Computed values

Fe2InO6Sn (space group P1, #1); r2SCAN+U; isochoric specific heat at 298 K: 0.443 J/(g K)
orthorhombic FeSe2; r2SCAN; isochoric specific heat at 298 K: 0.317 J/(g K)